Relaxed structures from a DFT study of the gas-phase silylation IrCl(CO)3 + SiH2Cl2 → Ir(SiHCl2)(CO)3 + HCl

They can include metastable forms and fragments. Learned potentials proposed many of the starting structures.

A free molecule (3 C, 2 Cl, 1 H, 1 Ir, 3 O and 1 Si atoms, singlet), relaxed in ωB97X-D3(BJ):
11
pbc="F F F"
Ir 0.49 0.051 0.535
C -0.891 -0.335 1.815
O -1.741 -0.569 2.532
C 1.56 0.389 -1.049
O 2.15 0.579 -1.998
C 1.94 0.226 1.829
O 2.783 0.329 2.584
Cl -0.869 -1.655 -2.433
Si -1.286 -0.154 -1.076
H -2.648 -0.455 -0.58
Cl -1.488 1.594 -2.159

An intermediate (3 C, 3 Cl, 2 H, 1 Ir, 3 O and 1 Si atoms, singlet), relaxed in ωB97X-D3(BJ):
13
pbc="F F F"
Ir -0.063 0.601 0.379
C 0.39 -0.841 1.708
O 0.644 -1.652 2.449
C 1.772 1.133 0.008
O 2.813 1.501 -0.223
C -1.997 0.414 0.511
O -3.123 0.368 0.569
Cl -0.146 2.271 2.148
Cl -1.373 -2.441 -1.117
Si -0.017 -0.911 -1.413
H -0.425 1.748 -0.692
H -0.311 -0.377 -2.757
Cl 1.835 -1.813 -1.571
